First-principles data

Mn2UO6 [P-31m, No. 162]; r²SCAN+U; E_f -2.5 eV atom⁻¹
Fe2BeB2 [P4/mbm, No. 127]; PBE; magnetic moment 0.4 Bohr magnetons per atom
Al5Hf3O9N3 [I213]; HSE06; E_f -2.7 eV atom⁻¹
potassium niobate [Ima2, No. 46]; r2SCAN; magnetic moment 0.0 Bohr magnetons per atom
Cs2TlCl3 [P-3m1, No. 164]; r2SCAN; high-frequency dielectric constant ε∞ (r2SCAN) 3.37
Bi4Mn2Fe2O11 [P1, No. 1]; r2SCAN; volume per atom 14 A^3/atom
Ba2MgB6O12 [R-3, No. 148]; r2SCAN; E_f -2.9 eV atom⁻¹
CeTa2B6 [Immm, No. 71]; PBE; magnetic moment 0.0 Bohr magnetons per atom
Li6BiH2I [P63/mmc, No. 194]; HSE06; calculated E_gap 2.0 eV
LiCaF3 [Pnma, No. 62], ISPIN = 1; PBE; mass density 2.61 g/cc; cohesive energy per atom 4.88 eV atom⁻¹
C5H5NBrCl [P-1]; r²SCAN+D4; E_f -0.1 eV atom⁻¹
CsSr2Cl5 [I4/mcm]; r²SCAN+rVV10; volume per atom 30 A^3/atom
Na4Li11Nb5O20 [P2/c, No. 13]; HSE06; volume per atom 10 A^3/atom
Ce4BiN2Te [P4mm]; PBE; E_f -1.2 eV atom⁻¹
Ho5In3 [Pbam, No. 55]; r2SCAN (remark: 4f moments left out); magnetic moment 0.0 Bohr magnetons per atom
Mo3AlSi5 [I4mm], no spin; r2SCAN; shear modulus G 159 GPa; Young modulus 379 GPa
Sr2Ru2GeN [Immm, No. 71]; r2SCAN; E_f -0.5 eV atom⁻¹
Pb2CuMoO6 [P-1, No. 2]; r2SCAN; volume per atom 17 A^3/atom
Fe3IrF12 [R-3c, No. 167]; r²SCAN+U; volume per atom 12 A^3/atom
K2Zn2W3O12 [C2, No. 5]; r2SCAN; volume per atom 20 A^3/atom
Rb2AgInCl6 double perovskite, gap: HSE06, wavelength: 589, thickness: 500; r²SCAN+rVV10 with independent particles and HSE06's gap, where absorption reaches 1 per μm; photon energy at which the absorption coefficient reaches 1 μm⁻¹ 3.07 eV
Mg2AlCr3O8 [R-3m, No. 166]; r²SCAN+U; E_f -2.8 eV atom⁻¹
PrIrPtB [P3212]; PBE; E_f -0.7 eV atom⁻¹
KAgSe [Cmcm, No. 63]; PBE; magnetic moment 0.0 Bohr magnetons per atom
Mn3Cu3GeAs2 [P-62m]; r2SCAN; largest atomic magnetic moment 4.06 μ_B; magnetisation μ0M 0.00 T; modulus of the electron spin polarization P(EF) 0.0 %; energy of the lowest non-ferromagnetic order relative to the ferromagnetic state -150 meV per magnetic atom
Eu3BiN [Pm-3m, No. 221]; r2SCAN; bulk modulus K 55 GPa
P2BrCl7 [Cm, No. 8]; r²SCAN+D4; volume per atom 31 A^3/atom
NaLi2AlH6 [P1, No. 1]; r2SCAN; volume per atom 10 A^3/atom
BaFe4O7 [P312]; r²SCAN+U; largest atomic magnetic moment 3.99 μ_B; magnetisation μ0M 0.00 T; energy of the lowest non-ferromagnetic order relative to the ferromagnetic state -281 meV per magnetic atom
RaAgSb2 [I4/mmm, No. 139]; the learned potential PET-MAD, at its own relaxed structure and not DFT's; volume after relaxation with a machine-learning potential only 33.27 A^3/atom; formation energy E_f from a purely MLIP-based relaxation -0.517 eV atom⁻¹
Cs3TeI [Pnma, No. 62]; PBE; E_f -1.2 eV atom⁻¹
La3Os [Pnma]; r2SCAN; volume per atom 31 A^3/atom